Computed values

[TASK] missing O atom near the interface of a SiO2 film on Si(111), interface 1, depth 2.4 Å into a-SiO2, 2 silicon neighbors (remark: one site in one model; shallow levels aren't counted): charge state stable for all Fermi levels in the Si band gap = 0.00 e